DFT results

According to DFT-r2SCAN, a neutral yttrium vacancy in tetragonal BiSi$_2$Y$_5$ (I4/mcm) (site 4c at 0 0 0, Y-rich) has a defect formation energy of 1.37 eV. At the r²SCAN+rVV10 level, a neutral antimony vacancy in rhombohedral Bi$_3$SbTe$_6$ (R$\bar{3}$m) (Sb-rich) shows a defect formation energy of 1.46 eV. At the DFT-r2SCAN level, a neutral C vacancy in Zr3Zn3C (Fd-3m) (C-rich) shows a defect formation energy of 2.47 eV. According to DFT-r2SCAN, a neutral nitrogen vacancy in gamma-N$_3$Nb$_4$ (site 4d at 0 0.5 0.25, N-rich) has a defect formation energy of 2.47 eV.